First-principles data

Task: estimate the HSE06 result for orthorhombic La₂Co₄SiGeN₂ [Amm2, orthorhombic] (no spin).
Answer: computed E_g 0.00 eV

Task: estimate the r²SCAN result for rhombohedral Nb₇Ir [R3̄m, rhombohedral].
Answer: computed E_g 0.00 eV

Q: What does WC give for tetragonal LaAu₂Li₂ [I4/mmm, tetragonal] (-1.6% biaxial strain in the (001) plane)?
A: The computed E_g is 0.00 eV.

Task: estimate the HSE06 result for HfAu4 [I4/m].
Answer: computed E_g 0.00 eV

Q: What does HSE06 give for orthorhombic Au₂SiS₂Se [Imm2, orthorhombic]?
A: The computed E_g is 0.00 eV.

Q: What does PBEsol give for monoclinic Sr₄Mg₄SnPb₃ [Pm, monoclinic] (on the lattice of Sr4Mg4Ga3Sn)?
A: The computed E_g is 0.00 eV.

Q: What does SCAN give for trigonal Ga₂Al₂PAs₃ [P3m1, trigonal]?
A: The computed E_g is 1.44 eV.

Task: estimate the r²SCAN result for trigonal Sr₆IrO [P3̄1m, trigonal] (+1.6% uniaxial strain along [0001]).
Answer: computed E_g 0.00 eV

Task: estimate the HSE06 result for monoclinic FeCo₃Pt [P2₁/m, monoclinic] (+1.5% biaxial strain in the (001) plane, other dimensions held).
Answer: computed E_g 0.00 eV

Q: What does rVV10 give for triclinic C₆Al₂Cl₁₀N₂S₄ [P1̄, triclinic] (at 2 GPa)?
A: The computed E_g is 0.79 eV.

Task: estimate the PBEsol result for 36H-SiC [P3m1] (+1% biaxial strain in the (0001) plane, other dimensions held).
Answer: computed E_g 1.71 eV
As measured, unstrained SiC (phase not stated) has a band gap of 3.0 eV (indirect).

Task: estimate the HISS result for orthorhombic MgPt₂ [Pnma, orthorhombic].
Answer: computed E_g 0.00 eV

Q: What does HISS give for rhombohedral TaMo₂C₂ [R3̄m, rhombohedral]?
A: The computed E_g is 0.00 eV.

Task: estimate the MVS result for tetragonal ZrTi₂N₃ [I4/mmm, tetragonal] (-2.25% uniaxial strain along [110], other dimensions held).
Answer: computed E_g 0.00 eV

Task: estimate the HSE06 result for a two-dimensional crystal of PtSeTe.
Answer: computed E_g 0.91 eV

Task: estimate the HSE06 result for monoclinic Pd₂Cu₂Sn [C2/m, monoclinic] (+3% biaxial strain in the (001) plane).
Answer: computed E_g 0.00 eV

Q: What does HSE06+D3(BJ) give for oxammite (C₂H₁₀N₂O₅)?
A: The computed E_g is 5.14 eV.

Q: What does HSE06 give for Sc5Sb4Se [I4/m] (+1.5% uniaxial strain along [100])?
A: The computed E_g is 0.00 eV.

Task: estimate the HSE06 result for rhombohedral Ag₃GeF₇ [R3m, rhombohedral].
Answer: computed E_g 2.72 eV

Task: estimate the HSE06 result for tetragonal Nb₅Si₃ [I4/mcm, tetragonal] (-3.6% biaxial strain in the (110) plane).
Answer: computed E_g 0.00 eV
When unstrained Nb5Si3 (I4/mcm) is measured, the band gap is 0 eV (metallic, no gap).

Task: estimate the evGW0@r2SCAN result for monoclinic Ba₄Sr₃MgGe₄ [Pm, monoclinic] (on the lattice of Ba4Sr3MgSi4).
Answer: computed E_g 0.22 eV

Task: estimate the mBEEF result for orthorhombic In₂Al₂NAs₃ [Pmm2, orthorhombic] (+2% uniaxial strain along [001]).
Answer: computed E_g 0.00 eV

Task: estimate the PBEsol result for monoclinic ordered Sc₀.₅Al₀.₅N [Cm, monoclinic].
Answer: computed E_g 0.43 eV

Task: estimate the HISS result for monoclinic PdNi₃ [C2/m, monoclinic] (spins ferromagnetic).
Answer: computed E_g 0.00 eV

Q: What does HSE06 give for monoclinic BaTi₂AlO₆ [Cm, monoclinic] (-2% uniaxial strain along [001])?
A: The computed E_g is 1.66 eV.

Q: What does HSE06 give for SrCoNi3O8 [R-3m]?
A: The computed E_g is 0.00 eV.

Task: estimate the HISS result for cubic Pb₄Po₃Te [Pm3̄m, cubic].
Answer: computed E_g 0.73 eV

Q: What does BLYP give for orthorhombic Mg₃MoN₄ [Pmn2₁, orthorhombic] (+1.5% biaxial strain in the (010) plane, other dimensions held)?
A: The computed E_g is 3.06 eV.

Q: What does LDA give for rhombohedral Ni₂Te₃ [R3̄m, rhombohedral] (at 4.5 GPa)?
A: The computed E_g is 0.00 eV.

Task: estimate the PBEsol result for cubic Ge₂SnTiO₆ [Fm3̄m, cubic].
Answer: computed E_g 1.82 eV

Task: estimate the M08-HX result for tetragonal In₄Al₂Sb₃As₃ [P4̄m2, tetragonal] (+2.4% biaxial strain in the (001) plane, other dimensions held).
Answer: computed E_g 2.43 eV

Q: What does HSE06 give for trigonal Sc₂In₃AlN₆ [P3m1, trigonal]?
A: The computed E_g is 2.14 eV.